First-principles data

Compound	System	Method	Remark	IAO partial charge on Si in the ground state [e]
SiO2 on Si(001) under 1.5% biaxial compression	Si atom (bonded to 4 Si at 2.34 to 2.56 Å; 2.1 Å from the defect's centre; 6.3 Å into the Si from the interface) at a Si vacancy (charge -2; 7.7 Å into the Si from the interface) in a stack	hybrid DFT (HSE06)	one small model of the interface	-0.10
SiO2/4H-SiC(1-100)	Si atom (bonded to 2 O at 1.66 to 1.73 Å and 1 C at 1.99 Å; 2.7 Å from the defect's centre; 1.4 Å into the amorphous SiO2 from the interface) at interstitial C (charge -1; spin moment 1 μB; 0.9 Å into the 4H-SiC from the interface) in a stack	hybrid DFT (HSE06)	one small model of the interface; includes a wider rearrangement of the stack; atoms move off their sites	0.72
SiO2 (amorphous) on Ga2O3(-201) (β phase)	Si atom (bonded to 3 O at 1.60 to 1.64 Å and 1 Si at 2.28 Å; 2.6 Å from the defect's centre; 2.5 Å into the amorphous SiO2 from the interface) at an O vacancy (charge 0; 1.3 Å into the amorphous SiO2 from the interface) in a stack	hybrid DFT (HSE06)	one small model of the interface	1.41
SiO2 on the polar faces of GaN	Si atom (bonded to 3 O at 1.58 to 1.79 Å and 1 N at 1.74 Å; 1.9 Å from the defect's centre; 1.0 Å into the amorphous SiO2 from the interface at the N face (000-1) of GaN) at an O vacancy (charge +2; 2.7 Å into the amorphous SiO2 from the interface at the N face (000-1) of GaN) in a stack	hybrid DFT (HSE06)	one small model of the interface	1.73
amorphous Al2O3 on amorphous SiO2	Si atom (bonded to 3 O at 1.63 to 1.67 Å and 1 Si at 2.37 Å; 1.4 Å from the defect's centre; 2.5 Å into the amorphous SiO2 from the interface) at an O vacancy (charge 0; 3.1 Å into the amorphous SiO2 from the interface) in a stack	hybrid DFT (HSE06)	one small model of the interface	1.36
Si4O5N2/Si(001) stack	Si atom (bonded to 2 O at 1.63 Å, 1 N at 1.71 Å and 1 S at 2.10 Å; bonded to the added S; 2.7 Å into the amorphous Si4O5N2 from the interface) at an N dangling bond (backed by two Si) with S in place of the N (charge 0; 4.0 Å into the amorphous Si4O5N2 from the interface) in a stack	hybrid DFT (HSE06)	one small model of the interface	1.49
SiO2/strained-Si0.5Ge0.5(001) (in-plane lattice constant of Si)	Si atom (bonded to 1 H at 1.47 Å, 2 O at 1.62 to 1.76 Å and 1 Si at 2.31 Å; bonded to the added H; 0.2 Å into the Si0.5Ge0.5 from the interface) at interstitial H (charge +1; 0.4 Å into the amorphous SiO2 from the interface) in a stack	hybrid DFT (HSE06)	one small model of the interface; the alloy is an ordered stand-in; includes a wider rearrangement of the stack	1.08
SiO2/strained-Si0.75Ge0.25(001) (in-plane lattice constant of Si)	Si atom (bonded to 2 Si at 2.34 to 2.36 Å and 1 Ge at 2.49 Å; 2.1 Å from the defect's centre; 7.8 Å into the Si0.75Ge0.25 from the interface) at a Si vacancy (charge -1; spin moment 1 μB; 8.9 Å into the Si0.75Ge0.25 from the interface) in a stack	hybrid DFT (HSE06)	one small model of the interface; the alloy is an ordered stand-in	-0.07
HfO2/SiO2 on Si0.75Ge0.25(001) strained to Si	Si atom (bonded to 1 Cl at 2.07 Å, 2 Si at 2.36 to 2.43 Å and 1 Ge at 2.41 Å; bonded to the added Cl; 0.5 Å into the Si0.75Ge0.25 from the Si0.75Ge0.25/SiO2 interface at the channel's upper face) at a Si dangling bond (backed by two Si and one Ge) with added Cl (charge 0; 0.5 Å into the amorphous SiO2 from the Si0.75Ge0.25/SiO2 interface at the channel's upper face) in a stack	hybrid DFT (HSE06)	one small model of the interface; the alloy is an ordered stand-in	0.31